Simulation summary

Within r²SCAN-D4//PBE0-D3(BJ), the gas-phase reaction Ru(iPr-amd)2 + H2O → Ru(OH)(iPr-amd) + HiPr-amd (iPr-amd: N,N'-diisopropylacetamidinato) (remark: not checked against measurements) is found to have a 298 K reaction enthalpy of 101.3 kJ/mol.